First-principles data

DD-r²SCAN gives the (V_{Si}–B_{C}) defect complex in 4H-silicon carbide (on the hexagonal site of C and the hexagonal site of Si, net spin 0 μB at charge +1 and 1 μB at charge 0) (remark: one charge is never the lowest (negative U); the same atoms are lower as another defect; the spin is unsure; it has rearranged away from the named sites; the carrier changes its orbital on the way; such barriers missed their lab check, and real ones can be far lower) a ΔEb for e⁻ capture (Marcus), initial charge state +1 of 0.16 eV, a height of the crossing point above the initial-state minimum in the configuration coordinate diagram, hole capture at q = 0 of 2.27 eV and a nonradiative hole capture barrier in the Marcus approximation, charge state 0 before capture of 1.39 eV.
r²SCAN gives an O atom (bonded to 2 In, 1 Ga and 1 Zn at 1.92 to 2.22 Å) in amorphous In-Ga-Zn-O (In:Ga:Zn = 3:1:1) (defect-free, quenched sample 8) (remark: such values missed their lab check; a learned potential made the glass) a C_Q (e²qQ/h) of ¹⁷O of 3.05 MHz and an asymmetry parameter of the nuclear quadrupole interaction of 0.52.
ωB97M-V//ωB97X-D3(BJ) predicts that the gas-phase reaction MoCl5 + SiH3OH → Mo(OSiH3)Cl4 + HCl (second reactant: a molecular model of a lone silanol, in its smallest model; surface modeled: silica) has an Eckart tunnelling factor κ at 100 °C for the highest TS of 1.6, an Eckart tunnelling factor κ at 200 °C for the highest TS of 1.4, an Eckart tunnelling factor κ at 300 °C for the highest TS of 1.3 and an Eckart tunnelling factor κ at 400 °C for the highest TS of 1.2.
r²SCAN+rVV10 predicts that InMe3 adsorbed on β-Si3N4(0001) with 6.0 Si-H and 6.0 NH per nm² (coverage 0.67 per nm², intact) has a minimum In-N distance between adsorbate In and surface N of 2.65 Å and a largest-magnitude change in In-C bond length on adsorption (signed) of 0.018 Å.